Computed values

With r²SCAN+U, we obtain for Ca2NiRhO6 (P21/c) a ΔHf of -1.9 eV/atom. With r²SCAN, we obtain for RuPtCuSi (F4̄3m) a ΔHf of -0.4 eV/atom. Calculations on Sr₂CmO₄ (Pbam) with r²SCAN yield a ΔHf of -3.0 eV/atom. Calculations on Rb₂Ca(SeO₃)₂ (R3̄m) with r²SCAN yield a ΔHf of -1.8 eV/atom. Calculations on HgGa₂O₄ (Fd3̄m) with r²SCAN yield a ΔHf of -1.6 eV/atom. With r²SCAN+rVV10, we obtain for Ag₂Sn₃Se₈ (C2/m) a ΔHf of -0.2 eV/atom. Calculations on Sr₂Cu₄Zn₃Ga (P4̄m2) with r²SCAN yield a ΔHf of -0.2 eV/atom. With r²SCAN+rVV10, we obtain for ZrGeTeSe3 (Cmc21) a ΔHf of -0.9 eV/atom. Calculations on La₈RuRhPt₂ (P2/m) with r²SCAN yield a ΔHf of -0.6 eV/atom. With r²SCAN, we obtain for Y₆Co₂In (Immm) a ΔHf of -0.2 eV/atom. With r²SCAN+U+rVV10, we obtain for C₂H₁₈MnN₂O₁₂S₂ (P1̄) a ΔHf of -1.0 eV/atom. With r²SCAN, we obtain for Sr₂LaZn₃ (Cmmm) a ΔHf of -0.2 eV/atom. Calculations on K2VTe3O12 (R-3m) with r²SCAN yield a ΔHf of -1.6 eV/atom. Calculations on Sc₃Zr (Pmm2) with r²SCAN yield a ΔHf of 0.0 eV/atom. Calculations on FrNiVF₆ (Imma) with r²SCAN+U yield a ΔHf of -2.9 eV/atom. With r²SCAN, we obtain for Cu₅Al (Amm2) a ΔHf of -0.1 eV/atom. Calculations on Cs3SrMn2Br9 (P-3m1) with r²SCAN+U+rVV10 yield a ΔHf of -1.8 eV/atom. Calculations on RbKCaCl₄ (I4mm) with r²SCAN+rVV10 yield a ΔHf of -2.5 eV/atom. With r²SCAN+rVV10, we obtain for Cs₂Ag₂PdBr₆ (C2/m) a ΔHf of -1.0 eV/atom. Calculations on ErAuAl (Pnma) with r²SCAN yield a ΔHf of -0.9 eV/atom. With r²SCAN, we obtain for Mg₂RhIrO₆ (R3) a ΔHf of -1.7 eV/atom. Calculations on CrTi(PO₄)₂ (P1) with r²SCAN+U yield a ΔHf of -2.6 eV/atom. With r²SCAN, we obtain for YTi₂Co₉ (R3̄m) a ΔHf of -0.1 eV/atom. Calculations on Mn₂Co₂Ir₂AlSi (P4̄m2) with r²SCAN yield a ΔHf of -0.6 eV/atom. Calculations on CaCu₄Zn₄ (I4/m) with r²SCAN yield a ΔHf of -0.1 eV/atom. Calculations on Sr2NiGe3 (Pmm2) with r²SCAN yield a ΔHf of -0.6 eV/atom. Calculations on Sc₂Pd₅Al (Pbam) with r²SCAN yield a ΔHf of -0.9 eV/atom. With r²SCAN, we obtain for Ca5Pd2Si (I4/mcm) a ΔHf of -0.6 eV/atom. With r²SCAN, we obtain for Y₂Ni₃ (Immm) a ΔHf of -0.3 eV/atom. Calculations on Sc₃Zn₂Al (P4/mmm) with r²SCAN yield a ΔHf of -0.4 eV/atom. Calculations on Chevrel-phase MgMo₃Se₄ (P1̄) with r²SCAN yield a ΔHf of -0.8 eV/atom. With r²SCAN, we obtain for LaGdCu2O2Se2 (P4mm) a ΔHf of -2.2 eV/atom.